PtNiGe2 (P21/m) by DFT-r2SCAN => volume per atom 14.9 A^3/atom
TaWN (P31m) by r2SCAN+D3(BJ)-ATM => enthalpy of formation -0.58 eV per atom